Simulation summary

With harmonic transition-state theory on r²SCAN+rVV10//rev-vdW-DF2, we obtain for *Si2H6 → *SiH3SiH2 + *H on Mo(321) predosed with iodine to 6.3 atoms nm⁻² (simulation cell of 1.11 nm² in the surface plane) (remark: the same calculation in rev-vdW-DF2 missed its lab check on clean surfaces' barriers; the layer rearranges into a higher form than its reference, and a lower one may exist; the saddle is mainly another motion than the bond's breaking) a log10(sr) at 300 °C, with sr the reactive sticking coefficient without blocking by the layer of 0.0.

Calculations on the reaction Ir(hfac)(CO)2* → Ir(hfac)(CO)* + CO* on Ir(111) precovered with 15.5 Zn per nm² (1.61 nm² cell, hfac: hexafluoroacetylacetonate) with harmonic transition-state theory on RPBE//rev-vdW-DF2 (remark: may be too fast, as any rise to the separated fragments isn't counted) yield a log10 of the reactive sticking probability at 300 °C of -28.1.

With harmonic transition-state theory on RPBE//rev-vdW-DF2, we obtain for the reaction Rh(EtCp)(chd)* → Rh(EtCp)* + chd* on Rh(111) precovered with 7.6 O per nm² (1.57 nm² cell, chd: 1,3-cyclohexadiene) (remark: the layer has a lower arrangement that the search missed; counts from the reactant's rearranged layer; the top may be too high, as its layer is in a higher form than the reactant's; the search may have missed a lower arrangement of the layer; any barrier to entering the layer is left out; DFT didn't follow the whole path; may be too fast, as any rise to the separated fragments isn't counted) a log10(sr) at 300 °C, with sr the reactive sticking coefficient without blocking by the layer of -20.2.

With harmonic transition-state theory on rev-vdW-DF2, we obtain for the reaction Ru(C6H6)(tmm)* → Ru(cyclo[CCHCHCHCHCH])(tmm)* + H* on Ru(0001) precovered with 10.1 H per nm² (1.59 nm² cell, tmm: trimethylenemethane) (remark: this method missed its lab check on clean surfaces' barriers; the barrier may be too high, as the path starts above the reactants' lowest state; the search may have missed a lower arrangement of the layer; any barrier to entering the layer is left out; may be too fast, as any rise to the separated fragments isn't counted) a log10(sr) at 300 °C, with sr the reactive sticking coefficient without blocking by the layer of 0.0.

With harmonic transition-state theory on r²SCAN+rVV10//rev-vdW-DF2, we obtain for the reaction CO2* → CO* + O* on Ni/Si-terminated NiSi(111) precovered with 8.6 CO per nm² (1.16 nm² cell) (remark: the same calculation in rev-vdW-DF2 missed its lab check on clean surfaces' barriers; any barrier to entering the layer is left out) a log10(sr) at 300 °C, with sr the reactive sticking coefficient without blocking by the layer of -3.5.

Calculations on the reaction Ru(Me-amd)2(CO)2* → Ru(CH3NC(CH3)NCH2)(Me-amd)(CO)2* + H* on Al-terminated RuAl(100) precovered with 1.9 CH3CH(CH2)CH3 per nm² (1.61 nm² cell, Me-amd: N,N'-dimethylacetamidinate) with harmonic transition-state theory on optB88-vdW//rev-vdW-DF2 (remark: the same calculation in rev-vdW-DF2 missed its lab check on clean surfaces' barriers; any barrier to entering the layer is left out; may be too fast, as any rise to the separated fragments isn't counted) yield a log10(sr) at 300 °C, with sr the reactive sticking coefficient without blocking by the layer of 0.0.

Calculations on the reaction WOCl4* → WOCl3* + Cl* on Si-terminated tetragonal WSi2(112) precovered with 6.4 Cl per nm² (1.24 nm² cell) with harmonic transition-state theory on r²SCAN+rVV10//rev-vdW-DF2 (remark: the same calculation in rev-vdW-DF2 missed its lab check on clean surfaces' barriers; the layer has a lower arrangement that the search missed; the surface itself rearranges; may include a further rebuilding of the surface; any barrier to entering the layer is left out; only an estimate, as no saddle converged; may be too fast, as any rise to the separated fragments isn't counted) yield a log10(sr) at 300 °C, with sr the reactive sticking coefficient without blocking by the layer of -5.9.

With harmonic transition-state theory on r²SCAN+rVV10//rev-vdW-DF2, we obtain for the reaction TiCpCl3* → Ti(cyclo[CCHCHCHCH])Cl3* + H* on Al-terminated Al3Ti(110) precovered with 7.1 CH3 per nm² (simulation cell of 1.4 nm² in the surface plane) (remark: the same calculation in rev-vdW-DF2 missed its lab check on clean surfaces' barriers; the layer has a lower arrangement that the search missed; the search may have missed a lower arrangement of the layer; the layer is metastable; may be too fast, as any rise to the separated fragments isn't counted) a log10(sr) at 300 °C, with sr the reactive sticking coefficient without blocking by the layer of -17.9.

Calculations on MoF6* → MoF5* + F* on Si-terminated Mo3Si(110) with 14.8 F nm⁻² preadsorbed (simulation cell of 1.35 nm² in the surface plane) with harmonic transition-state theory on rev-vdW-DF2 (remark: this method missed its lab check on clean surfaces' barriers; the layer has a lower arrangement that the search missed; the saddle has no imaginary mode on a rigid slab; the surface itself rearranges; the layer rearranges into a higher form than its reference, and a lower one may exist; may include a further rebuilding of the surface; any barrier to entering the layer is left out) yield a log10(sr) at 300 °C, with sr the reactive sticking coefficient without blocking by the layer of -3.7.

With harmonic transition-state theory on optB88-vdW//rev-vdW-DF2, we obtain for the reaction SiH2I2* → SiH2I* + I* on Si-terminated tetragonal MoSi2(112) precovered with 8.1 Cl per nm² (1.24 nm² cell) (remark: the same calculation in rev-vdW-DF2 missed its lab check on clean surfaces' barriers; the layer has a lower arrangement that the search missed; the surface itself rearranges; the layer rearranges into a higher form than its reference, and a lower one may exist; may include a further rebuilding of the surface; the barrier may be too low, as DFT didn't follow the whole path) a log10(sr) at 300 °C, with sr the reactive sticking coefficient without blocking by the layer of -19.1.

Calculations on the reaction Cu(P(CH3)3)(acac)* → Cu(acac)* + P(CH3)3* on Al-terminated θ-CuAl2(001) precovered with 15.9 Al per nm² (1.83 nm² cell, acac: acetylacetonate) with harmonic transition-state theory on optB88-vdW//rev-vdW-DF2 (remark: the same calculation in rev-vdW-DF2 missed its lab check on clean surfaces' barriers; may be too fast, as any rise to the separated fragments isn't counted) yield a log10 of the reactive sticking probability at 300 °C of 0.0.

Calculations on the reaction Co(tmeda)Cl2* → CoCl2* + tmeda* on Si-terminated CoSi2(111) precovered with 5.4 CH3 per nm² (1.49 nm² cell, tmeda: tetramethylethylenediamine) with harmonic transition-state theory on optB88-vdW//rev-vdW-DF2 (remark: the same calculation in rev-vdW-DF2 missed its lab check on clean surfaces' barriers; the surface itself rearranges; any barrier to entering the layer is left out; DFT didn't follow the whole path; may be too fast, as any rise to the separated fragments isn't counted) yield a log10(sr) at 300 °C, with sr the reactive sticking coefficient without blocking by the layer of 0.0.

With harmonic transition-state theory on r²SCAN+rVV10//rev-vdW-DF2, we obtain for Ni(iPr-amd)2* → Ni(CH3CH(CH2)NC(CH3)NCH(CH3)CH3)(iPr-amd)* + H* on Al/Ni-terminated NiAl(110) in the presence of 1.8 preadsorbed CH3CH(CH2)CH3 per nm² (1.64 nm² cell, iPr-amd: N,N'-diisopropylacetamidinate) (remark: the same calculation in rev-vdW-DF2 missed its lab check on clean surfaces' barriers; any barrier to entering the layer is left out; may be too fast, as any rise to the separated fragments isn't counted) a log10(sr) at 300 °C, with sr the reactive sticking coefficient without blocking by the layer of -2.5.

With harmonic transition-state theory on r²SCAN+rVV10//rev-vdW-DF2, we obtain for Nb(CH3)3Cl2* → Nb(CH2)(CH3)2Cl2* + H* on Si-terminated NbSi2(10-12) with 9.8 H nm⁻² preadsorbed (simulation cell of 1.53 nm² in the surface plane) (remark: the same calculation in rev-vdW-DF2 missed its lab check on clean surfaces' barriers; the surface itself rearranges; the layer rearranges into a higher form than its reference, and a lower one may exist; may be too fast, as any rise to the separated fragments isn't counted) a log10(sr) at 300 °C, with sr the reactive sticking coefficient without blocking by the layer of -6.1.

With harmonic transition-state theory on rev-vdW-DF2, we obtain for the surface step Co(CO)3(NO)(ads) → Co(CO)3(ads) + NO(ads) on Al/Co-terminated CoAl(110) with a preadsorbed CH3CH(CH2)CH3 coverage of 2.2 nm⁻² (simulation cell of 0.91 nm² in the surface plane) (remark: this method missed its lab check on clean surfaces' barriers; the layer rearranges into a higher form than its reference, and a lower one may exist; the barrier may be far too high, as the top wasn't joined to the reactant; no saddle, as the path falls straight to the products; may be too fast, as any rise to the separated fragments isn't counted) a log10(sr) at 300 °C, with sr the reactive sticking coefficient without blocking by the layer of 0.0.

Calculations on the elementary step RhF6* → RhF5* + F* on RhAl(110) (Al/Rh termination, C2H5 precoverage 4.0 nm⁻²) (simulation cell of 1.01 nm² in the surface plane) with harmonic transition-state theory on rev-vdW-DF2 (remark: this method missed its lab check on clean surfaces' barriers; the layer rearranges into a higher form than its reference, and a lower one may exist; any barrier to entering the layer is left out; may be too fast, as any rise to the separated fragments isn't counted) yield a log10(sr) at 300 °C, with sr the reactive sticking coefficient without blocking by the layer of 0.0.